Calculated properties

compound & space group & system & method & remark & result & experiment \\
\hline
CaC$_2$-II(010) surface & - & 4.1 Å thick film & HSE06@PBE & - & calculated band gap 4.83 eV & - \\
Ti$_6$AlTlN$_2$ & Fm$\bar{3}$m, no. 225 & - & LAK & - & volume 14.8 Å³ per atom & - \\
tetragonal WO$_3$ & P4/nmm, no. 129 & niobium-on-tungsten substitution, 12.5% Nb substitution & TPSS & doubtful & calculated widest gap near the Fermi level 0.817 eV & undoped WO3 (P21/c): band gap = 2.6 eV (bulk) \\
Ba$_4$ICl$_7$ & Pm, no. 6 & neutral hydrogen in an interstitial position, 24-atom simulation cell & PBEsol+D3(BJ) & - & net spin moment of the cell 1 μB & - \\
SnSi$_3$ & P$\bar{4}$m2, no. 115 & arsenic-on-tin substitution, 1-in-8 replacement & PBEsol & - & substitution energy 0.14 eV & - \\
MgCdZn$_2$O$_4$ & P3m1, no. 156 & - & PBE & - & volume 13.4 Å³ per atom & - \\
W$_2$MoVS$_8$ & P3m1, no. 156 & - & r2SCAN+rVV10 & doubtful: it includes the strain energy of another functional's geometry & formation energy -1.02 eV per atom & - \\
LiAuO(100) surface & I4/mmm, no. 139 & 13.8 Å thick film & PBE+D3(BJ)+SOC & - & work function 5.86 eV & - \\
GaAl2N3 & - & (010) film, about 14 Å thick ({110} on the underlying cubic axes), with Sc for the outermost Al & PBEsol & - & ionization potential 3.41 eV & - \\
CuAu-type CuInSe$_2$ & - & neutral helium in an interstitial position, 32-atom simulation cell & r2SCAN & - & calculated gap between filled and empty levels 0.051 eV & - \\
Ru$_3$Co$_4$(100) surface & C2/m, no. 12 & 4.1 Å thick film & LDA & - & surface energy 3.25 J/m² & - \\
InAl$_3$(0001) surface & P6$_3$/mmc, no. 194 & 7.7 Å thick film & RPBE & - & calculated band gap 0.00 eV & - \\